With DFT-r2SCAN, we obtain for SrCa$_{2}$Rh$_{6}$P$_{6}$ in Immm a number of 4d electrons per rhodium atom in filled states of 8.3, a DOS-weighted average of E − E$_{F}$ over occupied Rh 4d states of -3.75 eV, a number of 3p electrons per phosphorus atom in filled states of 3.7 and a DOS-weighted average of E − E$_{F}$ over occupied P 3p states of -4.94 eV.
Calculations on GaSb in R-3m with r2SCAN+rVV10 yield an electron effective mass for density of states calculations of 0.39 m_e, a N$_{C}$ (300 K) of 6e+18 cm⁻³, an E$_{CB2}$ − E$_{CB1}$ of 0.99 eV, a hole effective mass of 0.21 m_e, a hole DOS mass m$_{dh}$ of 1.1 m_e and an effective density of states in the valence band at 300 K of 2.7e+19 cm⁻³. In experiments on GaSb (cubic, F-43m), the hole mass is 0.4 m_e.
With DFT-HSE06, we obtain for Ba$_{3}$CaU$_{2}$S$_{9}$ in P$\bar{3}$m1 a computed lowest direct bandgap of 2.13 eV.
With DFT-r2SCAN, we obtain for LiInSiO$_{4}$ olivine a stiffness coefficient c$_{44}$ of 51.5 GPa, a stiffness coefficient c$_{55}$ of 65.4 GPa and a stiffness coefficient c$_{66}$ of 62.4 GPa.
With r2SCAN+U, we obtain for FeIrO4 in P2/c a worst-axis ρ$_{0λ}$ of 54.0 ×10⁻¹⁶ Ω m² and a spin polarization of the current of 43 %.
Calculations on Ca6As2PI3 in C2/m with r2SCAN+rVV10 yield an atomic volume of 30.0 Å3/atom.
Calculations on Y$_{5}$In$_{3}$ in I4/mcm with DFT-r2SCAN yield a volume magnetization μ$_{0M}$ of 0.055 T and a P(E$_{F}$) of 53 %.
Calculations on InTi2Cl8 in C2/m with DFT-HSE06 yield a maximum absolute site-projected moment within Ti spheres of 0.45 μ_B.
With DFT-r2SCAN, we obtain for α-RbYW$_{2}$O$_{8}$ a nearest-neighbour W–O distance of 1.78 Å, a nearest-neighbour Y–O distance of 2.28 Å and a nearest-neighbour Rb–O distance of 2.86 Å.
Calculations on Sc$_{2}$Pt$_{2}$In$_{3}$Al in Cm with DFT-r2SCAN yield a number of 3d electrons per scandium atom in filled states of 1.7, a DOS-weighted average of E − E$_{F}$ over occupied Sc 3d states of -1.96 eV, a number of 5d electrons per platinum atom in filled states of 9.0, a DOS-weighted average of E − E$_{F}$ over occupied Pt 5d states of -3.81 eV, a number of 5s electrons per indium atom in filled states of 1.1 and a DOS-weighted average of E − E$_{F}$ over occupied In 5s states of -6.25 eV.
Calculations on Ti$_{3}$TaGe$_{2}$C$_{2}$ in P3m1 with DFT-r2SCAN yield an atomic volume of 13.5 Å3/atom.
With r2SCAN+U, we obtain for Li2CoP2O7 in C2/c a nearest-neighbour P–O distance of 1.49 Å, a nearest-neighbour Li–O distance of 1.89 Å and a nearest-neighbour Co–O distance of 1.98 Å.
Calculations on Ca$_{3}$Pt$_{4}$Ga$_{2}$ in C2/m with DFT-r2SCAN yield a reflectance at a wavelength of 450 nm of 46 %, a reflectance at a wavelength of 550 nm of 49 %, a reflectance at a wavelength of 633 nm of 53 % and a reflectance at a wavelength of 650 nm of 55 %.
With DFT-r2SCAN, we obtain for Ba2MgIn3 in Cm a bulk modulus K of 32 GPa.
With DFT-r2SCAN, we obtain for Pt9In2Ga in P4/mmm a ħω_p (intraband, unscreened) of 4.17 eV, a lowest bare plasma energy over all polarisations of 3.54 eV, a lowest plasmon energy of 22.94 eV, a solar absorptance of an opaque sample of 39 %, a visible light transmittance of a 10 nm film of 11 % and a width of the photon-energy range with hyperbolic dispersion of 0.00 eV.
With DFT-r2SCAN, we obtain for Zr3NiAl3Si2 in P-62m a stiffness coefficient c$_{11}$ of 216 GPa, a stiffness coefficient c$_{12}$ of 104 GPa, a stiffness coefficient c$_{13}$ of 95.0 GPa, a stiffness coefficient c$_{33}$ of 233 GPa and a stiffness coefficient c$_{44}$ of 116 GPa.
Calculations on HfPdGa in P-62m with DFT-r2SCAN yield a Fermi-level density of states of 0.25 per eV per atom.
Calculations on Ca2(Cl2)(SO4)2 in C2/m with DFT-r2SCAN yield an average volume of calcium atoms by Bader partitioning of 12.8 Å³, an average volume of sulfur atoms by Bader partitioning of 3.4 Å³, an average volume of chlorine atoms by Bader partitioning of 27.8 Å³ and an average volume of oxygen atoms by Bader partitioning of 16.4 Å³.
With DFT-r2SCAN, we obtain for Ta$_{3}$Al in Pm$\bar{3}$n a colour parameter L* of 82, a CIELAB red-green coordinate a* of -2, a CIELAB yellow-blue coordinate b* of 3 and a metric chroma C*$_{ab}$ of 4.
With DFT-r2SCAN, we obtain for Ca$_{2}$NiIr$_{3}$Si$_{4}$ in P$\bar{4}$m2 a nearest-neighbour Ir–Si distance of 2.38 Å, a nearest-neighbour Ni–Si distance of 2.38 Å and a nearest-neighbour Ca–Ir distance of 3.11 Å.
Calculations on GaZrBr$_{5}$ in C2/c with r2SCAN+rVV10 shifted to the HSE06 gap yield a refractive index n for 589 nm light polarised nearly normal to the b–c plane of 2.12, a refractive index at 589 nm at 4° to the c axis of 2.24 and a refractive index along the b axis at 589 nm of 2.31.
With DFT-r2SCAN, we obtain for RhSi$_{4}$As$_{4}$ in P1 an atomic volume of 19.2 Å3/atom.
With r2SCAN+rVV10, we obtain for C$_{20}$H$_{12}$Ag$_{2}$O$_{4}$ in C2/c a stiffness coefficient c$_{46}$ of 1.6 GPa.
With r2SCAN + spin-orbit coupling, we obtain for Ca$_{2}$GeS$_{4}$ in P2$_{1}$ a spin-orbit-induced spin splitting in the valence band of 4 meV, a valence-band spin-splitting strength α$_{v}$ of 0.08 eV Å and a CB spin splitting of 0.00 meV.